Computed values

formula  space group  system  theory  a_iso(¹⁴N) [MHz]  nitrogen-14 anisotropic hyperfine parameter (A∥ − a)/2 [MHz]  quadrupolar coupling constant CQ for nitrogen-14 [MHz]  quadrupolar asymmetry parameter ηQ  N↑ − N↓ in the atom's Voronoi cell [electrons]  l = 0 projected spin population in the atom's PAW sphere [electrons]
β-Si3N4  P63/m  Au on Si's site, charge -2, spin 1/2, about C1 symmetry, nucleus: N with 2 Si at 1.66 to 1.67 Å and 1 Au at 2.09 Å, 2.09 Å from the atom with the most spin  hybrid DFT (HSE06)  52.7  13.0  -3.00  0.71  0.257  0.021